First-principles data

We ran DFT-PBEsol on Hf2Zr2Hg2C3 (space group No. 164) and found that its net moment is 0.00 μB/atom.
We ran DFT-r2SCAN on pyrochlore Cd2Nb2O7 and found that its density is 6.19 g/cm³, its energy above competing phases is 12 meV/atom and its cohesive energy is 5.50 eV/atom. In the lab, it shows a density of 6.2 g/cm³ (cubic).
We ran r2SCAN+D4 on Bi2Te3 (space group C2/m) and found that its net moment is 0.00 μB/atom.
When the ScMg2Rh3 (10-10) surface (space group No. 164) is calculated with DFT-r2SCAN, the work function is 3.98 eV.
When Heusler Ru2HfSn (space group No. 225) is calculated with r2SCANh, the calculated least direct gap is 0.38 eV, the density is 12.73 g/cm³ and the energy above competing phases is -185 meV/atom.
When Ba8IrV15O40(SeO3)8 (space group Pm) is calculated with DFT-r2SCAN, the volume is 14.0 Å³/atom.
We ran DFT-r2SCAN on Cd2PdO4 (space group No. 91) and found that its calculated band gap is 1.39 eV.
When SrB5C2N2H3 (space group No. 1) is calculated with DFT-HSE06, the volume is 9.4 Å³/atom.